Computed values

orthorhombic Ta3NiRu2 in Cmmm, #65
functional: r2SCAN
average Bader charge of Ta: 1.11 e
average Bader charge of Ni: -0.92 e
average Bader charge of Ru: -1.20 e

monoclinic Pd3PtGe in C2/m, #12
functional: r2SCAN
cell volume per atom: 15.2 Å3/atom

La6AgIn in I4/mmm
functional: r2SCAN
ε2 at 0.5 eV excluding the intraband (Drude) term: 83
ε2 at 0.75 eV excluding the intraband (Drude) term: 72
ε2 at 1 eV excluding the intraband (Drude) term: 51
ε2 at 1.25 eV excluding the intraband (Drude) term: 45
ε2 at 1.5 eV excluding the intraband (Drude) term: 36
ε2 at 2 eV excluding the intraband (Drude) term: 23

tetragonal Sr2CoScPO3 in P4/nmm, #129
functional: r2SCAN
electron occupation of the 3d subshell per cobalt atom: 8.0
centre of gravity of the occupied Co 3d states with respect to the Fermi energy: -2.12 eV
electron occupation of the 3d subshell per scandium atom: 1.3
centre of gravity of the occupied Sc 3d states with respect to the Fermi energy: -4.58 eV
electron occupation of the 3p subshell per phosphorus atom: 4.0
centre of gravity of the occupied P 3p states with respect to the Fermi energy: -4.09 eV